MgSnZn2O4 (magnesium tin zinc oxide) (space group Cm), (010) surface, 5.0 Å thick layer
functional: LDA
electron affinity: 3.02 eV